Crystal & Space group & System & Theory & Result \\
\hline
CsCdAs & P4/nmm & - & r²SCAN+rVV10 & magnetic moment 0.00 Bohr magnetons per atom \\
InGeSe & R-3m & - & DFT (r2SCAN) & high-frequency dielectric constant ε$_∞$ (r2SCAN) 9.54 \\
elpasolite Rb2NaYF6 & Fm-3m & - & DFT (r2SCAN) & magnetic moment 0.00 Bohr magnetons per atom \\
Hf1 O4 V1 & P2/c & - & DFT (r2SCAN) & shear modulus μ 103 GPa; tensile modulus 271 GPa \\
MgMoO4 & P-1 & (111) surface & DFT (r2SCAN) & surface energy 0.75 J m-2 \\
Ca1 F4 Mg1 & C2/c & - & DFT (r2SCAN) & ΔE$_f$ -4.00 eV per atom \\
H1 Li1 O6 P2 & C2/c & - & DFT (r2SCAN) & ΔE$_f$ -2.15 eV per atom \\
B1 Co6 Si2 & P$\bar{6}$2m & - & DFT (r2SCAN) & V/N 10.0 Å³/atom \\
CoB & Pnma & (210) surface, no spin & DFT (r2SCAN) & WF 5.33 eV \\
perovskite CaFeO$_3$ & Pnma & double counting: following, kelvin: 600 & PBEsol+DMFT at 600 K, paramagnetic & E$_g$ (DMFT, paramagnetic) 0.4 eV; DMFT long-time local moment along one axis in the paramagnetic state, maximum over sites 4.21 Bohr magnetons; maximum instantaneous local moment along a single axis (DMFT) 4.30 Bohr magnetons \\
Li1 Mg1 N1 & Pnma & - & AFQMC on cohesion (with the RPA's size correction) & AFQMC cohesive energy 3.48 eV per atom; fraction of the cohesive energy due to electron correlation 44.7 % \\
A15 Ta$_3$Sn (211) & - & - & DFT (r2SCAN) & WF 4.01 eV \\